Simulation summary

| Compound | Space group | Theory | Result |
|---|---|---|---|
| YPt3Si | I4mm | r2SCAN | plasma frequency ω_p 3.94 eV; root-mean-square Fermi velocity 4.88 ×10⁵ m/s; product of resistivity and mean free path 17.0 ×10⁻¹⁶ Ω m²; lowest plasma frequency ω_p 3.91 eV; Drude plasma energy (maximum over directions) 4.01 eV; product of resistivity and electron mean free path along the most favourable axis 16.5 ×10⁻¹⁶ Ω m² |
| MgFeGe2O6 | C2/c | r²SCAN+U | O 2p orbital occupancy per atom 5.1; O 2p-band center vs. VBM (occupied states) -4.78 eV |
| VSbF2 | C2/m | r2SCAN | site-averaged V spin moment (incl. induced contributions) 2.81 μ_B |
| BaCdGaF7 | C2/c | r2SCAN | Ga quadrupolar coupling constant C_Q (absolute value) 9.08 MHz; highest ν_NQR(Ga) 5.02 MHz |